Compound & System & Functional & Remark & Result \\
\hline
N2O adsorbed on α-cristobalite SiO2(101) with 4.9 Si-CH3 per nm² & associative (non-dissociative) adsorption at 0.61 nm⁻² & r2SCAN+rVV10 & at best metastable, as a reacted form is lower in r2SCAN+rVV10 & net Bader charge on the adsorbate -0.02 e; vacuum level shift on adsorption 0.03 eV \\
SiH3 adsorption complex on clean Mo(110) & associative (non-dissociative) adsorption at 0.89 nm⁻² & r2SCAN+rVV10 & at best metastable, as a reacted form is lower in r2SCAN+rVV10 & net Bader charge on the adsorbate -0.61 e; work function change on adsorption -0.13 eV; magnitude of the adsorbate's Hirshfeld spin moment 0.00 μB \\
HCl adsorbed on Ru(0001) with an Cl precoverage of 6.9 nm⁻² & cell cross-section 1.02 nm^2 & rev-vdW-DF2 & an adsorbed state may be short-lived & net Bader charge on the adsorbate -0.02 e; work function change on adsorption 0.41 eV; highest harmonic wavenumber of the adsorbate 2633 cm-1 \\